DFT results

crystal  symmetry  functional  remark  mixing enthalpy with respect to P4/mmm Nb3Fe and P4/mmm V3Fe [meV atom⁻¹]
Nb-V-Fe compound Nb2VFe  P4/mmm  OFR2  doubtful: it includes the strain energy of another functional's geometry  9.680